| Formula | System | Method | Remark | Adsorption energy before reaction (negative if bound) [eV] | Reaction energy (from the separated reactants to the separated products) [eV] | Reaction energy (from the separated reactants to the separated products, at the best site found) [eV] | Reaction energy (from the separated reactants to the adsorbed products, before desorption) [eV] | Desorption energy of the gaseous product [eV] |
|---|---|---|---|---|---|---|---|---|
| SiO2(101) (α-cristobalite, 4.9 single silanols/nm²) | reaction O-H* + Ta(NtBu)(NEtMe)3 → O-Ta(NtBu)(NEtMe)2* + HNEtMe (first ligand exchange), cell area 1.63 nm² | RPBE//r2SCAN+rVV10 | not checked against measurements | 0.19 | -0.82 | -0.91 | 0.17 | -0.99 |